Simulation summary

Compound; Space group; Functional; Density [g/cm³]; Energy above competing phases [meV/atom]; Cohesive energy [eV/atom]
Nowotny–Juza LiMgAs; -; r²SCAN; 3.01; -88; 2.95
Ba2HgAs2; Ibam; r2SCAN+rVV10; 6.36; 52; 3.30